{"compound": "an O vacancy near the interface of SiO2 on Si(001)", "system": "5.9 Å into the amorphous SiO2 from interface 1, total charge 0, reaction: Si-Si + a free H atom → Si• + H-Si, or a bridge of H", "method": "RPBE", "remark": "one path at one site in one model; more than one step, with one saddle converged; not checked against measurements", "energy of the transition state relative to the final state [eV]": 1.06}
{"compound": "Sr-Si co-doped wurtzite AlN with 12.5% Sr and 12.5% Si on the cation sites", "system": "fully relaxed, one Al36Sr6Si6N48 SQS, lowest unconstrained polarization switching pathway found for 48 f.u.", "method": "DFT-PBEsol", "remark": "not checked against measurements", "ferroelectric switching barrier [meV per formula unit]": 58.5}
{"compound": "rutile TiO2 supercell (16 formula units) with 1 La and 1 Sb substituting for Ti atoms", "system": "configuration: lowest energy found, geometry: stress-free, space group: P1, axes: ideal rutile with a ≤ b, single domain, 0 K, fixed strain", "method": "DFT (LDA)", "remark": "the same calculation in r2SCAN+rVV10 missed its lab check; the rutile cell is partly reconstructed; the rutile cell can't hold a distortion that may lower it; seems to include a switch that may be irreversible; the cell is polar, so this may be a frozen ferroelectric's response; undoped rutile TiO2 comes out much too soft", "relative permittivity ε_r in the c direction from the D–E chord between ±1 MV/cm": 210, "P_ind (1 MV/cm, c axis, stiffer polarity) [μC cm⁻²]": 13.42, "stored energy density U for a 1 MV/cm field in the less polarizable sense of the c axis [J/cm³]": 5.57, "induced dipole moment per unit volume at 1 MV/cm along +c or −c, whichever is dielectrically softer [μC cm⁻²]": 23.54, "stored energy density at 1 MV/cm along c (softer field polarity) [J/cm³]": 5.69}
{"compound": "HfZrO4", "space_group": "Pc", "system": "N on O's site next to Sc on Hf's site, polar orthorhombic phase, Hf and Zr in alternate (001) planes, charge +3, spin 1/2, on the O site with 2 Hf and 1 Zr at a mean 2.11 Å, about C1 symmetry, nucleus: Zr with 7 O at 2.09 to 2.31 Å, 3.06 Å from the atom with the most spin", "method": "DFT-HSE06", "quadrupole interaction constant eQV_zz/h for zirconium-91 [MHz]": -43.0, "asymmetry parameter of the electric-field-gradient (EFG) tensor": 0.50, "spin density integrated over the atom's Voronoi cell [electrons]": 0.010, "spin-up minus spin-down s occupation in the atom's PAW sphere [electrons]": 0.003, "N_p↑ − N_p↓ in the atom's PAW sphere [electrons]": 0.002, "d contribution to the site's PAW-sphere spin magnetisation [electrons]": 0.004}
{"compound": "the reaction CH3CHCH2* → CH3CCH2* + H* on Hf/N-terminated HfN(100)", "method": "RPBE//rev-vdW-DF2", "remark": "not checked against measurements", "energy of reaction with all species adsorbed separately [eV]": 0.19}
{"compound": "amorphous In-Ga-Zn oxide (In:Ga:Zn = 3:1:1)", "system": "O atom (bonded to 4 In; 3.97 Å from the defect) at interstitial H (charge +1; as a hydroxyl; nearest metals Ga at 2.4 Å, Zn at 2.4 Å, Zn at 2.7 Å, In at 3.0 Å and In at 3.2 Å)", "method": "HSE06 on r2SCAN geometries", "remark": "such values missed their lab check; a learned potential made the glass", "¹⁷O QCC (C_Q) [MHz]": -2.15}
{"compound": "wurtzite gallium(III) nitride", "system": "Ca_Ga–Cd_Ga pair, charge +1, spin 3/2, about C1 symmetry, nucleus: N with 2 Ga at 1.91 Å, 1 Cd at 2.16 Å and 1 Ca at 2.25 Å, 3.83 Å from the atom with the most spin", "method": "r2SCAN on HSE06 geometries", "remark": "a state with opposed spins is lower; the ground state is unsure", "C_Q(¹⁴N) [MHz]": 3.41, "spin density integrated over the atom's Voronoi cell [electrons]": 0.624}
{"compound": "interstitial O near the a-La2O3/a-SiO2 interface", "system": "2.0 Å into the amorphous SiO2 from interface 1, bonded to 1 La + 1 O + 1 Si at charge 0, bonded to 2 Si at charge -2", "method": "HISS", "remark": "one site in one model; a metastable level in HSE06; the defect moves or rebonds away from this site; not converged with the cell's size; its depth differs with its charge; the same calculation in HSE06 missed its lab check", "(0/-1) charge transition level above the VBM of amorphous La2O3 [eV]": 2.39}
{"compound": "one-electron reduction of aqueous [WO2Cl2(OH)(H2O)]⁻, with uptake of one H⁺, to [WOCl2(OH)2(H2O)]⁻", "method": "LC-ωPBE-D3(BJ)/SMD//B3LYP-D4 with no outer waters", "remark": "the same calculation in ωB97M-V/SMD missed its lab check; the method's mean absolute error on like measurements is 0.44 V", "standard redox potential (vs. SHE) [V]": -0.01}
{"compound": "the aqueous equilibrium [Rh(H2O)6]³⁺ + C2H3N3 ⇌ [Rh(C2H3N3)(H2O)5]³⁺ + H2O", "system": "ligand, in any protonation state: 1,2,4-triazole", "method": "DLPNO-CCSD(T)/CBS//B3LYP-D4 plus ωB97M-V/SMD solvation with no outer waters", "remark": "the same calculation in ωB97M-V/SMD missed its lab check; the method's mean absolute error on like measurements is 9.5 log units", "base-10 logarithm of the binding constant K at 25 °C": 11.4}
{"compound": "TMCS on bare Ag(111)", "system": "molecular adsorption, coverage 0.87 nm⁻²", "method": "r2SCAN+rVV10", "deformation energy of the surface [eV]": 0.01, "adsorbate contribution to the deformation energy [eV]": 0.01, "ΔE_int of the deformed adsorbate and slab [eV]": -0.56, "nonlocal dispersion component of E_ads [eV]": -0.38}
{"compound": "Si(OH)3-GeH3 + NH4⁺/F⁻ (aqueous Si–Ge cleavage, SiGe cluster model)", "system": "associative mechanism, 3 additional explicit waters, preformed etchant complex at 1 mol/L", "method": "PBE0-D3(BJ)/SMD//B3LYP-D4", "remark": "this method missed its lab check; ωB97M-V's barriers for Ge and SiGe are far above those from measured etch rates", "maximum Gibbs energy rise from the reactants or any minimum to a later transition state at 25 °C [kJ mol⁻¹]": 38.2, "decadic logarithm of the Eyring–Polanyi rate per bond in s⁻¹ at 25 °C with the pre-formed etchant complex at 1 mol dm⁻³": 6.1}
{"compound": "reaction Ir(Me-amd)(CO)2* → Ir(Me-amd)(CO)* + CO* on Ir(111) precovered with 15.5 Zn per nm²", "system": "1.61 nm² cell, Me-amd: N,N'-dimethylacetamidinate", "method": "r2SCAN+rVV10//rev-vdW-DF2", "remark": "the same calculation in rev-vdW-DF2 missed its lab check on clean surfaces' barriers", "E_TS − E_IS, with the adsorbed reactant as initial state [eV]": 1.14, "transition-state energy referenced to the vapor-phase reactant [eV]": -0.63, "ΔE_a,app (covered − clean), with gas-phase reference states [eV]": 3.37}
{"compound": "pristine TiN(100)", "system": "surface Ti atom (bonded to H and 5 N; 0.1 Å above the adsorbate-free surface's top heavy atom) beside the adsorbed product of the step MeOH → OMe* + H* (MeOH dissociates at a bond to H), θ = 0.86 nm⁻²", "method": "PBEsol ΔSCF on r2SCAN+rVV10 geometries", "remark": "its lab check passed, but had no case like this; the program warned about the relaxation's electronic state; the product may have lower forms", "Ti 2p3/2 chemical shift referenced to the substrate's own Ti 2p3/2 line [eV]": 0.15}
{"compound": "ZB indium(III) phosphide", "system": "As_In defect, charge +1, spin 1/2, about Td symmetry, nucleus: In with 4 P at 2.55 to 2.61 Å, 2.61 Å from the atom with the most spin, mean of 12 alike", "method": "DFT-HSE06", "spin density integrated over the atom's Voronoi cell [electrons]": 0.006, "d contribution to the site's PAW-sphere spin magnetisation [electrons]": 0.003}
{"compound": "alpha-aluminum oxide", "space_group": "R-3c, #167", "system": "Tc_Al defect, M_tot = 2 μ_B at q = 0, M_tot = 1 μ_B at q = -1", "method": "HISS", "remark": "such barriers missed their lab check, and real ones can be far lower", "classical electron capture barrier at charge 0 from the configuration coordinate diagram [eV]": 1.14, "Marcus activation energy for electron capture by the defect in charge state 0 [eV]": 1.10}
{"compound": "amorphous indium-gallium oxide (3:1 In:Ga)", "system": "O atom (bonded to 3 In and 1 Ga; 2.97 Å from the defect) at an O vacancy (charge 0; the missing O was bonded to 2 In and 1 Ga; nearest metals In at 1.9 Å, In at 2.1 Å, Ga at 2.1 Å, In at 3.4 Å and In at 3.5 Å)", "method": "DFT-r2SCAN", "remark": "such values missed their lab check; a learned potential made the glass; it may ionize in a larger cell", "¹⁷O QCC (C_Q) [MHz]": -2.95, "EFG tensor asymmetry": 0.49}
{"compound": "polar orthorhombic (Pca21) HfO2 with Y on 3.12% of the cation sites and P on 3.12% of the cation sites", "system": "stress-free, one quasi-random Hf30YPO64 cell, single domain, axis 1 the long one and 3 along the polarization as counted from fluorite", "method": "r2SCAN+rVV10", "remark": "not checked against measurements", "C44 [GPa]": 91, "C55 [GPa]": 85, "C66 [GPa]": 125}
{"compound": "amorphous indium-zinc oxide (2:1 In:Zn)", "system": "O atom (bonded to 3 In and 1 Zn at 2.05 to 2.18 Å), non-defective cell, melt-quench realization 8", "method": "LAK on r2SCAN geometries", "remark": "such values missed their lab check; a learned potential made the glass", "¹⁷O QCC (C_Q) [MHz]": -1.13}
{"compound": "zinc-blende ZnSe", "space_group": "F-43m", "system": "Ge on Zn's site, charge +2, no free-carrier scattering, 1e20 defects/cm³", "method": "r2SCAN + T-matrix and Boltzmann transport", "remark": "this method missed its lab check on dopants that give free carriers; the defect's scattering is probably a little low; the change in the bonds probably reaches beyond the atoms calculated", "mean phonon scattering rate at 0.5 THz due solely to defect-induced IFC changes [ns⁻¹]": 0.019, "mean phonon scattering rate at 1 THz due solely to defect-induced IFC changes [ns⁻¹]": 0.34, "mean phonon scattering rate at 1.5 THz due solely to defect-induced IFC changes [ns⁻¹]": 5.8, "mean phonon scattering rate at 2 THz due solely to defect-induced IFC changes [ns⁻¹]": 58, "mean phonon scattering rate at 3 THz due solely to defect-induced IFC changes [ns⁻¹]": 40}
{"compound": "amorphous gallium-zinc oxide (1:5 Ga:Zn)", "system": "Ga atom (bonded to 4 O; 3.73 Å from the defect) at interstitial H (charge -1; as H on metal; nearest metals Zn at 1.7 Å, Zn at 1.8 Å, Zn at 2.8 Å, Zn at 3.3 Å and Zn at 3.4 Å)", "method": "DFT-r2SCAN", "remark": "not checked against measurements; a learned potential made the glass; usually not the lowest form at this charge; without the cell's charged background, about 0.2 eV higher per unit of positive charge; with the core hole its sign may differ", "initial-state contribution to the Ga 1s binding energy shift from the average over Ga atoms in the defect-free film [eV]": -0.51, "initial-state chemical shift of the Ga 1s XPS binding energy from the same atom's defect-free value [eV]": -0.01}
{"compound": "decomposition of chemisorbed or physisorbed RuO4 to surface-bound RuO3 and O on Al/Ru-terminated RuAl(110)", "method": "harmonic transition-state theory on r2SCAN+rVV10//rev-vdW-DF2", "remark": "the same calculation in rev-vdW-DF2 missed its lab check on barriers; the energy of spin polarization is rev-vdW-DF2's; it probably has a faster way to split; the slab's lower magnetic state isn't used; further bonds break past the saddle", "log10(k_f/s⁻¹) at 200 °C": 9.9, "log10(k_f/s⁻¹) at 300 °C": 10.6, "log10(k_f/s⁻¹) at 400 °C": 11.0, "log10 k_b (s⁻¹ per site, unit coverages) at 300 °C": 8.5, "log10 of the reactive sticking coefficient at 300 °C": 0.0}
{"compound": "amorphous indium-gallium oxide (2:1 In:Ga)", "system": "Ga atom (bonded to 6 O at 1.87 to 2.15 Å), non-defective cell, melt-quench realization 4", "method": "LAK on r2SCAN geometries", "remark": "such values missed their lab check; a learned potential made the glass", "⁷¹Ga quadrupole coupling constant (C_Q) [MHz]": -13.0}
{"compound": "HfSiO4", "space_group": "I41/amd", "system": "B on Si's site next to Ti on Hf's site, charge 0, spin 1/2, about Cs symmetry, nucleus: O with 1 Si at 1.62 Å, 1 Hf at 2.09 Å and 1 Ti at 2.26 Å, 2.67 Å from the atom with the most spin, mean of 2 alike", "method": "r2SCAN on HSE06 geometries", "remark": "a lower, rearranged state exists", "electric quadrupole interaction constant eQV_zz/h of O-17 [MHz]": 2.85, "spin density integrated over the atom's Voronoi cell [electrons]": 0.021}